TlAlMo2O8 [P-3] was studied in r²SCAN, where its net magnetic moment μ equals 0.00 μB per atom.

OsTeS [P213] was studied in r²SCAN, where its ρ equals 10.46 g/cm³, its energy above the convex hull of competing phases equals 90 meV per atom and its E_coh per atom equals 4.68 eV/atom.

Ba3N4 [Immm] was studied in r2SCAN+rVV10, from the optical spectrum, where its Drude plasma energy ħω_p equals 2.52 eV.

Within rev-vdW-DF2, BeICl [I212121] is found to have a net magnetic moment μ of 0.00 μB per atom.

Cs3Ga8Sn [I-4m2] was studied in r²SCAN, where its volume equals 27.8 Å^3/atom.

Within PBEsol, for one domain at 0 K, Na2BaSiO4 [I-42m] is found to have an absolute c-axis piezoelectric strain coefficient d_33 of 0.0 pC/N.

Li5BiSe4 [Immm] was studied in r2SCAN+rVV10, where its volume equals 21.5 Å^3/atom.

Within r2SCAN+D4, HfGeTe [P4/nmm] is found to have a net magnetic moment μ of 0.00 μB per atom.

S3O8 [P1] was studied in r2SCAN+rVV10, where its volume equals 13.7 Å^3/atom.

Within r²SCAN, TcIr2 [I4/mmm] is found to have a ρ of 18.86 g/cm³, an E_coh per atom of 7.02 eV/atom and a Fermi-level density of states of 0.841 per eV per atom.

AuTl2 [I4/mcm] was studied in r²SCAN, where its r2SCAN plasma frequency equals 5.25 eV, its ρ(300 K) for 8 nm × 8 nm wire from r2SCAN equals 59.6 μΩ·cm, its ρ_ph(77 K) from Ziman's formula with r2SCAN equals 11.38 μΩ·cm, its temperature coefficient of resistivity (TCR) due to electron-phonon scattering at 300 K, calculated with r2SCAN equals 0.34 % per K, its Drude mean free time of electrons at 300 K from the r2SCAN functional equals 3.9 fs and its ratio of the resistivity along the least conductive direction to that along the most conductive equals 1.40.

ZrNBr [P4/nmm] was studied in r2SCAN+rVV10, where its ΔH_f equals -1.80 eV/atom.

Li2HPO4 [Pmn21] (compare: mixture) was studied in LDA against the same mixture, where its LDA energy relative to the mixture of competing phases equals 42 meV per atom.

HfBBr [R3m] was studied in r2SCAN+rVV10, where its ΔH_f equals -1.18 eV/atom.

Within r²SCAN, Hg3GeSeS4 [P1] is found to have a hole effective mass in the heaviest direction of 1.74 m_0, a density of states effective mass of holes m_dh of 1.49 m_0, an energy separation between the highest and second-highest valence bands at the VBM k-point of 0.06 eV and a closest approach in energy of the top valence band to the next lower band around the VBM of 0.01 eV.

SrCuBi [P63/mmc] was studied in HSE, where its net magnetic moment μ equals 0.00 μB per atom.

MgP [Fm-3m] was studied in r²SCAN, where its ΔH_f equals -0.29 eV/atom.

Within r²SCAN, CsRb(BF4)2 [R-3m] is found to have a volume of 16.7 Å^3/atom.

Within r2SCAN+rVV10, Ti2VAu [P42/mmc] is found to have a solar absorptance of a flat surface of 38 %, a LSPR quality factor −ε′/ε″ (λ = 633 nm) of 0.33, a spectral reflectance at 633 nm of 65 %, a visible light transmission (VLT) at 10 nm film thickness of 21 %, a reflectivity difference ΔR between polarisations at λ = 633 nm of 8 points and a mean interband contribution to Im ε between 800 and 2500 nm of 50.3.

NaMoO3(OH)·H2O [P21] was studied in r2SCAN+rVV10, where its ρ equals 3.31 g/cm³, its energy above the convex hull of competing phases equals 52 meV per atom and its E_coh per atom equals 4.49 eV/atom.

NaSn2SbS4 [Cm] was studied in r2SCAN+rVV10, where its volume equals 24.8 Å^3/atom.

Within r2SCAN+rVV10, Na3PO2S2 [Fmm2] is found to have a ρ of 2.30 g/cm³, an energy above the convex hull of competing phases of 50 meV per atom and an E_coh per atom of 4.05 eV/atom.

Within r²SCAN, CaY2H4O2 [C2/m] is found to have a ΔH_f of -1.85 eV/atom.

Y2AsTeS2 [P-4m2] was studied in r2SCAN+rVV10, where its ΔH_f equals -1.76 eV/atom.